Calculated properties

SevenNet-0+D3(BJ) (machine-learned potential) gives Sn₅S₃Se₇ (P3m1) a K0 of 40 GPa.
PET-OMAD-S+D3(BJ) (machine-learned potential) predicts that Ga₂PBr (R3m) has a K0 of 31 GPa.